| formula | symmetry | system | method | isotropic component of the boron-11 hyperfine interaction [MHz] | dipolar hyperfine coupling T of ¹¹B (A∥ = a_iso + 2T) [MHz] | Voronoi spin population of the atom [electrons] |
|---|---|---|---|---|---|---|
| h-BN | P6_3/mmc, #194 | O–O defect pair (ON–ON), at the measured lattice, charge -1, spin 1/2, about C1 symmetry, nucleus: B with 1 O at 1.41 Å, 1 N at 1.58 Å and 1 B at 1.63 Å, with the most spin | PBEsol on HSE06 geometries | 19.3 | 17.9 | 0.254 |